Calculated properties

formula, space group, method, lattice constant a [Å], unit-cell parameter b [Å], cell length c [Å]
GeVP3, Pnma, PBE, 6.057, 9.793, 6.093